formula & symmetry & case & functional & remark & substitution energy E$_{sub}$ [eV] \\
\hline
La$_5$Pd$_2$Al & Fmmm, #69 & tin substitutional on aluminum, 1/4 substitution & rev-vdW-DF2 & doubtful: it includes the strain energy of another functional's geometry & -1.06 \\
TaMoN & P4/nmm, #129 & cadmium substitutional on tantalum, 1/8 substitution & r²SCAN-L & doubtful: it includes the strain energy of another functional's geometry & 3.35 \\
BaZnSe$_2$ & P4$_2$/m, #84 & antimony substitutional on zinc, 1/8 substitution & HSE06 & - & 2.17 \\
Rh5InAl4 & P4/mmm & Zn substituting for Al (site 1 of 2), 1 in 16 & r2SCAN & - & 1.11 \\
Ta$_3$Zn$_2$N & P4$_1$32, #213 & zirconium substitutional on tantalum, 1/12 substitution & r2SCAN & - & -0.23 \\
stannite Cu2ZnSiTe4 & I-42m & Ru substituting for Zn, 1 in 5 & r²SCAN+D3(BJ)-ATM & doubtful & 2.12 \\
Ti$_3$Mn$_8$Ga & P3m1, #156 & zirconium substitutional on titanium (next to 12 Mn and 4 Ti), 1/9 substitution & MACE-MPA-0 (machine-learned potential) & - & 0.49 \\
SnSiGe$_2$ & Pmc2$_1$, #26 & antimony substitutional on tin (site 1 of 2), 1/8 substitution & r²SCAN+SOC & doubtful: it includes the strain energy of another functional's geometry & 0.58 \\
Na$_3$TeF & R$\bar{3}$m, #166 & selenium substitutional on tellurium, 1/7 substitution & PBEsol & - & -0.26 \\
Ti$_3$GeN$_2$ & P6$_3$/mmc, #194 & sulfur substitutional on nitrogen, 1/16 substitution & r2SCAN & - & 2.61 \\
In$_4$P$_3$Sb & Pmm2, #25 & iron substitutional on indium (next to 2 P and 2 Sb), 1/16 substitution & SevenNet-l3i5 (machine-learned potential) & - & 0.76 \\
TaPd$_6$Al & P4/mmm, #123 & silver substitutional on palladium (next to 4 Al and 8 Pd), 1/24 substitution & r²SCAN+SOC & - & 0.92 \\
HfCo4Ag & F-43m & Al substituting for Co, 1 in 16 & PBEsol & - & -0.85 \\
Pt$_3$In & C2/m, #12 & lead substitutional on indium, 1/8 substitution & PBEsol & - & 1.41 \\
Ca2MgAu3Al4 & C222 & Ga substituting for Al (site 1 of 3), 1 in 12 & OFR2 & doubtful: it includes the strain energy of another functional's geometry & 0.23 \\
Cu$_7$Ge & Fm$\bar{3}$m, #225 & bismuth substitutional on germanium, 1/4 substitution & PET-OMat-S (machine-learned potential) & - & 1.57 \\
MgLa$_2$Zn$_3$Ga$_4$ & C222, #21 & tin substitutional on gallium (site 2 of 3), 1/12 substitution & HSE06 & - & 0.17 \\
TaGeTe4 & - & Si substituting for Ge in a sheet, 1 in 6 & HSE06 & doubtful: the cells may differ in a second way, such as a distortion that only some of them made, so their differences needn't come from the stated change & -0.25 \\
SrCaGe & P4/nmm, #129 & indium substitutional on calcium, 1/8 substitution & HSE06 & doubtful: it includes the strain energy of another functional's geometry & 0.57 \\
In$_5$AlAs$_3$Sb$_3$ & Pm, #6 & lead substitutional on indium (site 4 of 5), 1/10 substitution & PET-MAD-S 1.6 (machine-learned potential) & - & 0.95 \\
MgZn$_5$Te$_6$ & P3m1, #156 & gold substitutional on zinc (site 2 of 5), 1/15 substitution & LDA & doubtful: it includes the strain energy of another functional's geometry & 1.55 \\
CuAsO$_4$ & I$\bar{4}$, #82 & zinc substitutional on copper, 1/4 substitution & PBEsol & - & -1.00 \\
Sc$_2$In$_3$GaN$_6$ & Cm, #8 & phosphorus substitutional on nitrogen (site 6 of 6), 1/24 substitution & r2SCAN & - & 3.04 \\
Al4Zr2C5 & R-3m & Bi substituting for Zr, 1 in 6 & PET-OMAD-S (machine-learned potential) & - & 6.64 \\